{"compound": "SiGe", "space_group": "P4122", "system": "(001) surface, 4.2 Å film, hydrogen-capped", "method": "hybrid DFT (HSE06)", "E_vac − E_VBM [eV]": 6.02}
{"compound": "CrI3", "system": "manganese on the chromium site in a sheet, site fraction 1/8", "method": "HISS", "E_vac − E_VBM [eV]": 6.68}
{"compound": "W3MoS4Te4", "system": "2D slab", "method": "DFT (r2SCAN)", "E_vac − E_VBM [eV]": 5.22}
{"compound": "RhTeCl", "system": "neutral rhodium-site vacancy in a sheet, 36 atoms per supercell", "method": "hybrid DFT (HSE06)", "remark": "doubtful", "E_vac − E_VBM [eV]": 6.03}
{"compound": "Ni2Se3S", "space_group": "C2/m, no. 12", "system": "2D slab, 1 ML", "method": "r²SCAN+rVV10", "E_vac − E_VBM [eV]": 5.26}
{"compound": "CsBH4(001)", "space_group": "F-43m, no. 216", "system": "14.4 Å slab", "method": "DFT (r2SCAN)", "E_vac − E_VBM [eV]": 6.70}
{"compound": "Pb2CdSSe2", "space_group": "I4mm", "system": "(110) surface, 11.9 Å film", "method": "r²SCAN+SOC", "E_vac − E_VBM [eV]": 4.60}
{"compound": "ScBiS2", "space_group": "C2/c", "system": "(010) surface, 3.6 Å film", "method": "r²SCAN+SOC", "E_vac − E_VBM [eV]": 5.55}
{"compound": "CdZn2O3(010)", "space_group": "Cc, no. 9", "system": "5.0 Å slab", "method": "hybrid DFT (HSE06)", "E_vac − E_VBM [eV]": 6.13}
{"compound": "Mg2PbS3", "system": "(11-20) film, about 8 Å thick (on the ordered crystal's own axes), with Hg for the outermost Pb", "method": "hybrid DFT (HSE06)", "E_vac − E_VBM [eV]": 6.41}
{"compound": "Pb3SnS4(010)", "space_group": "C2/m, no. 12", "system": "4.1 Å slab", "method": "hybrid DFT (HSE06)", "E_vac − E_VBM [eV]": 5.17}
{"compound": "Y2Sc3GaN6(100)", "space_group": "C2/m, no. 12", "system": "20.6 Å slab", "method": "DFT (r2SCAN)", "E_vac − E_VBM [eV]": 3.09}
{"compound": "HfZrS2Se2", "system": "2D slab", "method": "DFT (LDA)", "E_vac − E_VBM [eV]": 6.13}
{"compound": "SrAuAs(11-20)", "space_group": "P-6m2, no. 187", "system": "4.4 Å slab", "method": "DFT (r2SCAN)", "E_vac − E_VBM [eV]": 3.14}
{"compound": "Mg2HfO4(010)", "space_group": "C2/m, no. 12", "system": "8.2 Å slab", "method": "DFT (PBEsol)", "E_vac − E_VBM [eV]": 4.40}
{"compound": "Ca3InN3(0001)", "space_group": "P63/m, no. 176", "system": "7.5 Å slab", "method": "DFT (LDA)", "E_vac − E_VBM [eV]": 4.37}
{"compound": "LiZrRhSn", "space_group": "F-43m", "system": "(110) surface, 4.5 Å film", "method": "DFT (PBEsol)", "E_vac − E_VBM [eV]": 3.24}
{"compound": "K5H4F(100)", "space_group": "Immm, no. 71", "system": "5.9 Å slab", "method": "hybrid DFT (HSE06)", "E_vac − E_VBM [eV]": 4.08}
{"compound": "HfSi2C3(100)", "space_group": "Imm2, no. 44", "system": "8.0 Å slab", "method": "HISS", "E_vac − E_VBM [eV]": 4.95}
{"compound": "CdHgZn3Te5(010)", "space_group": "Cm, no. 8", "system": "8.8 Å slab", "method": "DFT (r2SCAN)", "E_vac − E_VBM [eV]": 5.41}
{"compound": "Rb2PuCl6", "space_group": "P-3m1", "system": "(10-10) surface, 12.5 Å film", "method": "PBEsol+SOC", "E_vac − E_VBM [eV]": 5.06}
{"compound": "In3Ga2P5(100)", "space_group": "I-4m2, no. 119", "system": "6.0 Å slab", "method": "hybrid DFT (HSE06)", "E_vac − E_VBM [eV]": 5.59}
{"compound": "CoC4N2H4Cl2", "system": "neutral carbon-on-chlorine antisite in a sheet, 26 atoms per supercell", "method": "DFT (LDA)", "remark": "doubtful", "E_vac − E_VBM [eV]": 4.29}
{"compound": "NaLiTe(010)", "space_group": "Pnma, no. 62", "system": "4.6 Å slab", "method": "GAM", "E_vac − E_VBM [eV]": 4.06}